DFT results

* monoclinic ordered Ga0.25Al0.75N (space group Pm), zinc incorporated on the aluminum sublattice (site 3 of 3), substitution level 1/12: PET-OMat-S (machine-learned potential) energy of substitution 3.77 eV
* tetragonal Ag6InSn (space group P4/mmm), antimony incorporated on the tin sublattice, +3% (001) epitaxial strain, dopant fraction 1/4: PET-OMat-S (machine-learned potential) (remark: doubtful: it relaxed to a cell whose proportions differ from the given one's by over 8%) energy of substitution 0.13 eV
* trigonal AlAsIn2Sb2 (space group P3m1), cadmium incorporated on the indium sublattice (next to 1 As and 3 Sb), substitution level 1/8: PET-OMat-S (machine-learned potential) energy of substitution 0.46 eV
* rhombohedral B3Ca3LiMgN6 (space group R-3m), oxygen incorporated on the nitrogen sublattice, substitution level 1/12: r2SCAN meta-GGA energy of substitution -1.48 eV
* InGa2AlO6 (space group R3), Ge substituting for Ga (site 2 of 2), 1 in 8: PET-OMat-S (machine-learned potential) energy of substitution 1.44 eV
* tetragonal cobalt rhodium oxide (space group I41/amd), gallium incorporated on the cobalt sublattice, substitution level 1/4: DFT (PBEsol) energy of substitution -1.42 eV
* cubic ordered Mg0.75Zn0.25O (space group Pm-3m), silver incorporated on the zinc sublattice, substitution level 1/4: PET-OMat-S (machine-learned potential) energy of substitution 3.51 eV
* trigonal CdSeSn2Te2 (space group P3m1), chlorine incorporated on the selenium sublattice, substitution level 1/4: DFT (PBE) (remark: doubtful: it includes the strain energy of another functional's geometry) energy of substitution -0.49 eV